* In2Mn4O9 (C2/m): DFT (r2SCAN) max. atomic spin moment m_s 3.770 μB